DFT results

At the r2SCAN level, Sn on a lattice site neighboring B on a lattice site (Sn$_{\mathrm{Si}}$–B$_{\mathrm{Si}}$) in diamond cubic silicon (charge -1, C3v symmetry, local vibrational mode: the 2nd highest of 2) shows a proportion of the vibrational mode's kinetic energy localised on the boron of the defect of 0.83, a mode KE fraction on one Si at 2.06 Å from defect B (max. of 3 values) of 0.04, a squared amplitude of the normalized mass-weighted eigenvector on a Si atom 2.06 Å from the defect B, 2nd largest of 3 such values of 0.04, a 3rd largest fractional contribution to the mode kinetic energy among the 3 Si neighbors 2.06 Å away from the B of the defect of 0.04 and an angular deviation from ⟨111⟩ of the motion of the boron atom in the defect of 0 deg. At the r2SCAN level, a P-for-Si substitution neighboring a C-for-Si substitution (P$_{\mathrm{Si}}$–C$_{\mathrm{Si}}$) in beta-silicon nitride in P6$_3$/m (charge +1, Cs symmetry, local vibrational mode: the 5th highest of 5, in a phonon gap) shows a proportion of the vibrational mode's kinetic energy localised on the carbon of the defect of 0.02 and a fractional contribution to the mode's kinetic energy from the smaller contributor of 2 nitrogen atoms 1.41 Å from the defect's carbon of 0.02. At the r2SCAN level, H in an interstitial position neighboring a C-on-Si antisite defect (H$_{\mathrm{i}}$–C$_{\mathrm{Si}}$) in 4H-silicon carbide in P6$_3$mc (4H polytype, charge -1, Cs symmetry, local vibrational mode: the 3rd highest of 3, a bend or wag of H across its bond to C) shows a proportion of the vibrational mode's kinetic energy localised on the hydrogen of the defect of 0.92, a fraction of the mode's kinetic energy on one C atom 1.63 Å from the defect C atom of 0.03, a proportion of the vibrational mode's kinetic energy localised on the carbon of the defect of 0.02 and a vibration angle of the defect's H atom with respect to the c-axis of 20 deg. At the r2SCAN level, a Sn-for-Si substitution neighboring a N-for-O substitution (Sn$_{\mathrm{Si}}$–N$_{\mathrm{O}}$) in alpha-quartz silica (charge 0, C1 symmetry, local vibrational mode: the only one, mainly a stretch of Si-N, in a phonon gap) shows a proportion of the vibrational mode's kinetic energy localised on the nitrogen of the defect of 0.70, a squared amplitude of the normalized mass-weighted eigenvector on a Si atom 1.72 Å from the defect N of 0.22 and a vibration angle of the defect's N atom with respect to the c-axis of 63 deg. According to r2SCAN, a N interstitial neighboring a N interstitial (N$_{\mathrm{i}}$–N$_{\mathrm{i}}$) in hexagonal gallium nitride (charge +2, Cs symmetry, local vibrational mode: the 5th highest of 8 found about its light atoms, in a phonon gap) (remark: the defect has a further local mode, which wasn't calculated) has a squared amplitude of the normalized mass-weighted eigenvector on a Ga atom 1.93 Å from the defect N of 0.03. According to r2SCAN, a Lu-for-Hf substitution neighboring a C-for-O substitution (Lu$_{\mathrm{Hf}}$–C$_{\mathrm{O}}$) in m-hafnium oxide (charge +3, at a 3-fold site of O, C1 symmetry, local vibrational mode: the 3rd highest of 3, mostly of atoms other than the defect's C) (remark: the structure may be metastable in r2SCAN; may lie within the host's longitudinal optical band) has a fraction of the mode's kinetic energy on one O atom 1.31 Å from the defect C atom of 0.45, a fraction of the mode's kinetic energy on one O atom 1.33 Å from the defect C atom of 0.40 and a proportion of the vibrational mode's kinetic energy localised on the carbon of the defect of 0.10. At the r2SCAN level, a vacancy of O next to interstitial H in HfSiO4 in I41/amd (charge +1, Cs symmetry, local vibrational mode: the 2nd highest of 2, a bend or wag of H across its bond to Si, in a phonon gap) (remark: the H fills the vacancy) shows a proportion of the vibrational mode's kinetic energy localised on the hydrogen of the defect of 0.88, a squared amplitude of the normalized mass-weighted eigenvector on a Si atom 1.52 Å from the defect H of 0.03 and a vibration angle of the defect's H atom with respect to the c-axis of 90 deg. According to r2SCAN, a N-on-O antisite defect (N$_{\mathrm{O}}$) in sinoite (disilicon dinitride oxide) (charge -1, Cs symmetry, local vibrational mode: the 2nd highest of 2, in a phonon gap) (remark: may lie within the host's longitudinal optical band) has a fraction of the mode's kinetic energy on a Si atom 1.62 Å from the defect's N atom (larger fraction of 2 such atoms) of 0.27, a squared amplitude of the normalised mass-weighted eigenvector on a Si atom 1.62 Å from the defect N, smaller of 2 such values of 0.27 and a proportion of the vibrational mode's kinetic energy localised on the nitrogen of the defect of 0.15. According to r2SCAN, H in an interstitial position (H$_{\mathrm{i}}$) in 2H-tungsten diselenide (2H polytype, at the measured lattice, charge +1, D3h symmetry, local vibrational mode: the 2nd highest of 2) has a proportion of the vibrational mode's kinetic energy localised on the hydrogen of the defect of 0.99 and a vibration angle of the defect's H atom with respect to the c-axis of 0 deg. At the r2SCAN level, a Zn-for-Ga substitution neighboring a C-for-O substitution (Zn$_{\mathrm{Ga}}$–C$_{\mathrm{O}}$) in monoclinic gallium oxide (charge +3, at a 4-fold site of Ga and a 3-fold site of O, C1 symmetry, local vibrational mode: the 2nd highest of 3) shows a proportion of the vibrational mode's kinetic energy localised on the carbon of the defect of 0.72, a fraction of the mode's kinetic energy on one O atom 1.29 Å from the defect C atom of 0.14 and a fraction of the mode's kinetic energy on one O atom 1.31 Å from the defect C atom of 0.11. According to r2SCAN, H in an interstitial position neighboring N on a lattice site (H$_{\mathrm{i}}$–N$_{\mathrm{Ge}}$) in diamond-cubic germanium (at the measured lattice, charge 0, C3v symmetry, local vibrational mode: the highest of 4, mainly a stretch of N-H) has a proportion of the vibrational mode's kinetic energy localised on the hydrogen of the defect of 0.93, a proportion of the vibrational mode's kinetic energy localised on the nitrogen of the defect of 0.07 and an angular deviation from ⟨111⟩ of the motion of the hydrogen atom in the defect of 0 deg. At the r2SCAN level, H in an interstitial position neighboring a Na-for-Zn substitution (H$_{\mathrm{i}}$–Na$_{\mathrm{Zn}}$) in zincblende zinc sulfide (charge 0, C3v symmetry, local vibrational mode: the 4th highest of 8, mostly of atoms other than the defect's H and Na) (remark: may lie within the host's longitudinal optical band) shows a proportion of the vibrational mode's kinetic energy carried by an S neighbour 2.53 Å away from the Na of the defect (greatest share of 3 such neighbours) of 0.23, a mode kinetic energy fraction on S at 2.53 Å from the defect Na atom (2nd highest value among 3 such neighbors) of 0.23, a KE(S)/KE(mode) for S at 2.53 Å from defect Na (3rd highest ratio of 3 such atoms) of 0.22 and a proportion of the vibrational mode's kinetic energy localised on the sodium of the defect of 0.02. According to r2SCAN, a missing Sc atom neighboring a N-for-O substitution (v$_{\mathrm{Sc}}$–N$_{\mathrm{O}}$) in C-type scandium oxide (charge +2, C1 symmetry, local vibrational mode: the highest of 3) has a proportion of the vibrational mode's kinetic energy localised on the nitrogen of the defect of 0.51, a fraction of the mode's kinetic energy on one O atom 1.26 Å from the defect N atom of 0.34, a fraction of the mode's kinetic energy on one O atom 1.27 Å from the defect N atom of 0.14 and an angular deviation from ⟨111⟩ of the motion of the nitrogen atom in the defect of 11 deg. According to r2SCAN, H in an interstitial position neighboring an Y-for-Zr substitution (H$_{\mathrm{i}}$–Y$_{\mathrm{Zr}}$) in monoclinic ordered Hf$_{0.5}$Zr$_{0.5}$O$_2$ in Pc (polar orthorhombic phase, Hf and Zr in alternate (001) planes, charge 0, C1 symmetry, local vibrational mode: the 2nd highest of 3, a bend or wag of H across its bond to O) has a proportion of the vibrational mode's kinetic energy localised on the hydrogen of the defect of 0.90 and a fraction of the mode's kinetic energy on one O atom 0.97 Å from the defect H atom of 0.06. At the r2SCAN level, a C-for-O substitution neighboring a C-for-O substitution (C$_{\mathrm{O}}$–C$_{\mathrm{O}}$) in α-alumina (charge -1, C1 symmetry, local vibrational mode: the 2nd highest of 2) (remark: may lie within the host's longitudinal optical band) shows a mode KE fraction on one nearby O of 0.36, a proportion of the vibrational mode's kinetic energy carried by one atom of the defect's carbon pair of 0.31, a mode kinetic energy fraction on the second of the defect's two C atoms of 0.11, a mode KE fraction on one nearby Al of 0.08, a fraction of the mode's kinetic energy on one Al atom 1.93 Å from the defect C atom of 0.04 and an angle between the c axis and the displacement of one of the two C atoms in the defect of 49 deg. According to r2SCAN, an O interstitial neighboring an O interstitial (O$_{\mathrm{i}}$–O$_{\mathrm{i}}$) in monoclinic IGZO in P2/m (Ga and Zn ordered in rows, charge -2, C1 symmetry, local vibrational mode: the highest of 2, mainly a stretch of O-O) (remark: the structure may be metastable in r2SCAN; may depend on the cell's size and k-points) has a fraction of the mode's kinetic energy localized on the defect's O atom nearest to O of 0.51 and a squared amplitude of the normalized mass-weighted eigenvector on one O atom at a distance of 1.50 Å from the defect O of 0.48.